First-principles data

At the PET-OMAD-S (machine-learned potential) level, the (110) surface of WGe₂ (I4/mmm, no. 139) (d_slab = 9.5 Å) shows a surface energy of 1.68 J/m2.
At the HSE06@PBE level, a (001)-cut slab of MgTe (around 12 angstroms thick, outermost tellurium swapped out for sulfur) shows a calculated smallest direct gap of 1.862 eV.
According to DFT (PBE), the point defect V_Au⁰ in BiSnCuAu (P3m1, no. 156) (36-atom host supercell) has a mean outward shift of the defect site's first shell of neighbours of -0.069 Å and a largest shift of a host atom of 0.141 Å.
At the PBE+D3(BJ) level, the (110) surface of In₂PAs (I4̄2d, no. 122) (d_slab = 4.2 Å) (remark: doubtful: it includes the strain energy of another functional's geometry) shows a surface energy of 0.64 J/m2.